Q: What does HSE06 at r2SCAN's lattice give for an aluminum monovacancy complexed with a boron atom occupying an aluminum lattice site in AlN (C1 geometry, q = 0) (remark: the ground state's spin is unsure)?
A: The minimum B-N bond distance at the defect site is 1.593 Å.